{"compound": "amorphous InGaZnO4 containing an H_i defect", "system": "168-atom sample no. 8", "method": "DD-PBE0", "remark": "a learned potential made the glass; the activation energy is too high, to judge by measurements; corrected for the glass's own relaxation", "minimax barrier for long-range diffusion starting at the lowest-energy site, charge state +1 [eV]": 1.44}